Calculated properties

## MoNi [P21/m], no spin
r2SCAN results
formation energy from the elements: 0.0 eV per atom

## AlCr3O6 [R3, no. 146]
PBE results
maximum on-site magnetic moment: 2.35 μB
net magnetization: 0.37 T
FM stabilisation energy against the most favourable competing order: -100 meV per magnetic atom

## Sr2FeAlO6 [P4/mmm, no. 123]
r2SCAN results
density: 5.43 g/cm^3
energy relative to competing phases: 9 meV/atom
atomization energy per atom: 5.50 eV per atom
DOS at EF: 0.19 per eV per atom

## CdZn2Se3 [Cc, no. 9], treated as non-magnetic
r2SCAN+rVV10 results
computed band gap: 1.5 eV

## KCaAs [Pnma, no. 62]
r2SCAN+rVV10 results
net magnetic moment μ: 0.0 μB per atom

## Mg2IrSn2 [Pn-3m, no. 224]
PBE results
net magnetic moment μ: 0.0 μB per atom

## WReFe2B2 [Pmn21]
r2SCAN results
net magnetic moment μ: 0.0 μB per atom

## Ca2YRuO6 [Cmc21]
r2SCAN results
remark: the magnetic order is undecided
maximum on-site magnetic moment: 1.37 μB
net magnetization: 0.00 T
FM stabilisation energy against the most favourable competing order: -1 meV per magnetic atom

## KV2F6 [P4/mmm, no. 123]
r2SCAN+U results
atomic volume: 14 Å³/atom

## MnSbF5 [P-1, no. 2]
r2SCAN+rVV10 results
formation energy from the elements: -2.6 eV per atom

## SrPbLuTaO6 [R3]
HSE06 results
computed band gap: 4.3 eV

## WCoSi [Cmcm]
r2SCAN results
density: 12.52 g/cm^3
atomization energy per atom: 6.14 eV per atom
DOS at EF: 0.58 per eV per atom

## CaWO4 [I4_1/a, no. 88]
r2SCAN, Reuss's bound at 300 K results
bulk modulus in the Reuss approximation at T = 300 K from the r2SCAN meta-GGA: 79 GPa
expt.: bulk modulus 80.54 GPa (tetragonal, 293 K, adiabatic, Hill average of single-crystal elastic constants)

## NiInCl3 [I4/mcm, no. 140]
r2SCAN+U+rVV10 results
computed band gap: 1.4 eV

## EuOs2 [Fd-3m]
r2SCAN results
atomic volume: 18 Å³/atom

## SrMg2As2 [P-3m1, no. 164], treated as non-magnetic
r2SCAN results
B0: 52 GPa

## Tl4CdO3 [P3m1, no. 156]
r2SCAN results
formation energy from the elements: -0.7 eV per atom

## CoNi2Cu [P4/mmm, no. 123]
r2SCAN results
formation energy from the elements: 0.0 eV per atom

## CsBiS2 [C2/c, no. 15]
r2SCAN+rVV10 results
atomic volume: 36 Å³/atom

## K2Mn3S4 [C222, no. 21]
r2SCAN results
net magnetic moment μ: 0.6 μB per atom

## RbNd2CuS4 [Cmcm, no. 63]
r2SCAN results
density: 4.64 g/cm^3
energy relative to competing phases: -23 meV/atom

## NiBr2 [R-3m, no. 166]
PBEsol results
frontier d-electron bandwidth W: 0.83 eV
largest hopping integral in the frontier d bands: 0.078 eV
number of dimensions spanned by the strong hopping paths: 3
spread of the on-site energies of the frontier d orbitals: 0.00 eV

## Mn2FeCl6 [P4_2/mnm, no. 136]
r2SCAN+U+rVV10 results
density: 3.19 g/cm^3

## Rb4Cu2Mg5S8 [P-42m, no. 111]
r2SCAN results
density: 3.06 g/cm^3
energy relative to competing phases: 29 meV/atom
atomization energy per atom: 3.62 eV per atom

## filled skutterudite LaOs4P12
PBE results
formation energy from the elements: -0.6 eV per atom

## Sr2CoMnO6 [Fm-3m, no. 225]
r2SCAN+U results
net magnetic moment μ: 0.7 μB per atom

## Ho3Al2 [P4_2/mnm, no. 136]
r2SCAN results
remark: 4f moments left out
net magnetic moment μ: 0.0 μB per atom

## Rb2AuScCl6 [Fm-3m]
r2SCAN+rVV10 results
density: 3.80 g/cm^3
energy relative to competing phases: 111 meV/atom
atomization energy per atom: 3.71 eV per atom

## Mn3Pd2F10 [P4_2/mnm, no. 136]
r2SCAN+U results
atomic volume: 13 Å³/atom

## TaCl4 [C2/m, no. 12]
r2SCAN results
ε_elec from r2SCAN: 4.05

## Mn5P2Se2 [Pccm, no. 49]
r2SCAN results
FM stabilisation energy against the most favourable competing order: -499 meV per magnetic atom

## Ti7Fe9Al2 [P-31m, no. 162]
r2SCAN results
atomic volume: 12 Å³/atom